DFT results

- c-Si, pair made of a substitutional Zn atom and a substitutional Pt atom, charge -1, spin 1/2, about Cs symmetry, nucleus: Si with 4 Si at 2.35 to 2.36 Å, 5.9 Å from the atom with the most spin, mean of 2 alike: HSE (remark: sensitive to the k-mesh; the isotropic part lacks core polarization) ²⁹Si principal hyperfine coupling constant (smallest in magnitude) -20.5 MHz, median-magnitude eigenvalue of A(²⁹Si) -21.1 MHz, ²⁹Si HF tensor principal value A_ii (largest in magnitude) -31.4 MHz